Simulation summary

SnTeI6 (space group C2/m, No. 12) | r2SCAN+rVV10 | formation enthalpy -0.25 eV atom⁻¹
RbNaNpBr6 (space group P-31c, No. 163) | r2SCAN+U | formation enthalpy -1.78 eV atom⁻¹
Li4Pm3TmTe8 (space group R-3m, No. 166) | r2SCAN+rVV10 | formation enthalpy -1.52 eV atom⁻¹
Rb2Hg2CrBr4 (space group I4/mmm, No. 139) | r2SCAN+rVV10 | formation enthalpy -1.20 eV atom⁻¹
C16H14O2 (space group P21212) | r2SCAN+rVV10 | formation enthalpy -0.13 eV atom⁻¹
Ca2EuSbBr3 (space group P4/mmm, No. 123) | r2SCAN+rVV10 | formation enthalpy -1.93 eV atom⁻¹
ZrTi5 (space group P-62m, No. 189) | r2SCAN | formation enthalpy 0.04 eV atom⁻¹
Hf2TiNi2Pt2As4 (space group Pm) | r2SCAN | formation enthalpy -0.82 eV atom⁻¹
K3CuNi2F9 (space group C2/m) | r2SCAN+U | formation enthalpy -2.57 eV atom⁻¹
CsRb3Ag2P2 (space group Pm, No. 6) | r2SCAN+rVV10 | formation enthalpy -0.41 eV atom⁻¹
Cu2NiAlS4 (space group C2, No. 5) | r2SCAN | formation enthalpy -0.65 eV atom⁻¹
C17H13NO4 (space group P21, No. 4) | r2SCAN+rVV10 | formation enthalpy -0.24 eV atom⁻¹
BaLa5Ag6 (space group Cmmm, No. 65) | r2SCAN | formation enthalpy -0.24 eV atom⁻¹
CsPuSiS4 (space group P-1, No. 2) | r2SCAN+rVV10 | formation enthalpy -1.58 eV atom⁻¹
YMg2Pd4Sn (space group R-3m, No. 166) | r2SCAN | formation enthalpy -0.73 eV atom⁻¹
NbWB2 (space group Pmc21, No. 26) | r2SCAN | formation enthalpy -0.62 eV atom⁻¹
CrCoP2 (space group Pmn21, No. 31) | r2SCAN | formation enthalpy -0.50 eV atom⁻¹
HfCo2Ga5 (space group I4/mmm, No. 139) | r2SCAN | formation enthalpy -0.30 eV atom⁻¹
La2Cu3Ge (space group Fmmm, No. 69) | r2SCAN | formation enthalpy -0.42 eV atom⁻¹
V2NiPt9 (space group P4/mmm) | r2SCAN | formation enthalpy -0.40 eV atom⁻¹
ZrRh6Zn5 (space group Cmmm) | r2SCAN | formation enthalpy -0.60 eV atom⁻¹
PdAuAl (space group Cmcm) | r2SCAN | formation enthalpy -0.58 eV atom⁻¹
AcAlPuO6 (space group P312, No. 149) | r2SCAN+U | formation enthalpy -3.13 eV atom⁻¹
Zr2ZnSb (space group P21/m, No. 11) | r2SCAN | formation enthalpy -0.62 eV atom⁻¹
LaPrO2Br2 (space group P4mm, No. 99) | r2SCAN+rVV10 | formation enthalpy -3.26 eV atom⁻¹
GaS2BrO8 (space group C2/m, No. 12) | r2SCAN | formation enthalpy -1.27 eV atom⁻¹
RaSr2O3 (space group P-3m1) | r2SCAN | formation enthalpy -2.78 eV atom⁻¹
TlAlTiO4 (space group Imm2) | r2SCAN | formation enthalpy -2.74 eV atom⁻¹
Cs2WOF5 (space group I4mm, No. 107) | r2SCAN+U | formation enthalpy -2.92 eV atom⁻¹
KLi2AgBr4 (space group I-42m) | r2SCAN+rVV10 | formation enthalpy -1.38 eV atom⁻¹
Pu2Ti2O5Se2 (space group I4/mmm, No. 139) | r2SCAN | formation enthalpy -2.98 eV atom⁻¹
MgAs2S4 (space group C2/m, No. 12) | r2SCAN+rVV10 | formation enthalpy -0.56 eV atom⁻¹